A (001)-oriented surface of ordered Ge0.5Si0.5O2 [P21] (21.1 Å film) was studied in PBEsol+D3 (remark: doubtful: it includes the strain energy of another functional's geometry), where its surface energy equals 1.7 J/m².